{"compound": "Sr3Ni2CN4", "space_group": "P-4m2", "system": "double counting: following, bands: r2scan, kelvin: 600, wavelength: 5000", "method": "r²SCAN+DMFT at 600 K with no U on the anions, paramagnetic", "lowest plasmon energy ħω_p from DMFT (highest-conductivity or averaged polarization) [eV]": 1.62}
{"compound": "NbO2", "space_group": "I41/amd", "system": "double counting: following, kelvin: 600, wavelength: 633", "method": "r²SCAN+DMFT at 600 K with no U on the anions, paramagnetic", "lowest plasmon energy ħω_p from DMFT (highest-conductivity or averaged polarization) [eV]": 2.62}
{"compound": "spinel Ti2LiO4", "space_group": "Fd-3m", "system": "double counting: following, bands: r2scan, kelvin: 600, wavelength: 633", "method": "r²SCAN+DMFT at 600 K with no U on the anions, paramagnetic", "lowest plasmon energy ħω_p from DMFT (highest-conductivity or averaged polarization) [eV]": 1.46}
{"compound": "BaVO3", "space_group": "P63/mmc", "system": "double counting: following, bands: r2scan, kelvin: 600, wavelength: 5000", "method": "r²SCAN+DMFT at 600 K with no U on the anions, paramagnetic", "lowest plasmon energy ħω_p from DMFT (highest-conductivity or averaged polarization) [eV]": 1.35}
{"compound": "TaTiO4", "space_group": "Pmn2_1", "system": "double counting: following, bands: r2scan, kelvin: 600, wavelength: 5000", "method": "r²SCAN+DMFT at 600 K with no U on the anions, paramagnetic", "lowest plasmon energy ħω_p from DMFT (highest-conductivity or averaged polarization) [eV]": 1.98}